Computed values

## orthorhombic Zr₆FeGa₅ [Immm]
PBEsol+DMFT results
largest screened d-shell local moment in the paramagnetic phase: 1.479 Bohr magnetons
max. instantaneous d moment: 2.148 Bohr magnetons
ratio of the quasiparticle effective mass to the band mass: 1.931

## orthorhombic Gd₄PtHg₂Ga [Pmmm], uniaxially strained by -0.75% along [010]
r²SCAN results
density of states within about 0.2 eV of the Fermi energy: 0.748 states/eV per atom
spin polarisation of the electronic states near the Fermi level: 23.02 %
largest local spin magnetic moment μ_spin: 7.218 Bohr magnetons
energy relative to the unstrained structure: 0.103 meV/atom
σ (uniaxial, tension positive): -0.246 GPa

## tetragonal BaSrCaFeO₆ [P4₂/mmc]
HSE06 results
largest local spin magnetic moment μ_spin: 2.630 Bohr magnetons

## Se [Cmme], at 1.5 GPa
r2SCAN+D3(BJ) results
d_max from Se to its first coordination shell: 2.154 Å
volume strain εV: -8.294 %

## trigonal Mo₂CrRuN₄ [P3̄m1], P3̄m1-type order, 9% pairs of dissimilar atoms
optB86b-vdW results
theoretical band gap: 0.00 eV

## triclinic ordered RhAl₀.₅In₀.₅O₄ [P1̄]
PBEsol results
E_f: -1.38 eV per atom

## Mg2GeS4 [Fd-3m]
HSEsol results
theoretical minimum direct energy gap: 1.286 eV
hole effective mass mh* harmonically averaged over directions: 0.451 m0

## sinoite (Si₂N₂O), [100], [010] shear strain component = +3.6%
PBEsol results
hole effective mass mh* harmonically averaged over directions: 2.347 m0
energy relative to the unstrained structure: 3.532 meV/atom
stress in shear: 2.615 GPa

## cubic TiAl₇ [Fm3̄m]
EAM (force field) results
vL (polycrystal): 7.367 km s⁻¹
polycrystalline shear wave velocity: 3.859 km s⁻¹
θD^el: 504.6 K

## TiMn5Ge2 [P-4m2], at 12 GPa
PET-OMat-S (machine-learned potential) results
volume per atom: 11.5 Å^3/atom

## monoclinic V₃TeSe₅ [Cm]
HSE06+D3(BJ) results
remark: doubtful: a missing or small moment may come from starting with too little spin, or none
density of states within about 0.2 eV of the Fermi energy: 0.224 states/eV per atom

## Fe2Co3PdNi2 [Cmmm]
MS0 results
density of states within about 0.2 eV of the Fermi energy: 0.391 states/eV per atom
spin polarisation of the electronic states near the Fermi level: -30.88 %
largest local spin magnetic moment μ_spin: 2.990 Bohr magnetons

## rhombohedral In₃Al₂N₂P₃ [R3m], -3% (0001) biaxial strain, out-of-plane dimension fixed
GAM results
energy relative to the unstrained structure: 24.21 meV/atom
⟨σ∥⟩ (tension positive): -6.843 GPa

## tetragonal CaAl₂S₄ [I422], uniaxial ε_[100] = +1.6%, ε⊥ = 0
PBEsol results
CBM effective mass: 0.49 m0

## cubic Ca₃MgO [Pm3̄m]
HSE06 results
compression modulus: 43 GPa

## half-Heusler TiPtGe [F-43m], +1.2% shear strain between [001] and [110]
MS2 results
remark: doubtful
CBM effective mass: 0.58 m0

## tetragonal ordered Mg₀.₂Cd₀.₈O [I4/m]
PBEsol results
volume per atom: 12.4 Å^3/atom

## Rh3CuAl4 [P4/mmm]
SevenNet-0 (machine-learned potential) results
single-crystal elastic constant C44: 44.86 GPa
VRH Poisson's ratio: 0.406
vL (polycrystal): 5.356 km s⁻¹
polycrystalline shear wave velocity: 2.126 km s⁻¹
θD^el: 301.5 K

## orthorhombic Sn₃PbO₈ [Immm]
SevenNet-l3i5 (machine-learned potential) results
volume per atom: 13.1 Å^3/atom

## monoclinic GeBiTe₃ [P2₁/m]
r2SCAN+rVV10 results
volume per atom: 31.2 Å^3/atom

## C16H4Br4N4 [P-1], +2.4% biaxial strain in the (100) plane
rVV10 results
theoretical minimum direct energy gap: 1.524 eV

## InAl2As3 [Cm], Imm2 order
SCAN0 results
remark: doubtful: it includes the strain energy of another functional's geometry
E − E(Cc ordering): 1.402 meV/atom

## tetragonal Ta₈Co [I4/mmm], -3% (001) biaxial strain, out-of-plane dimension fixed
HSE06 results
theoretical band gap: 0.00 eV

## TiGaH6 [R-3m]
LDA results
remark: doubtful: it includes the strain energy of another functional's geometry
E_f: 0.06 eV per atom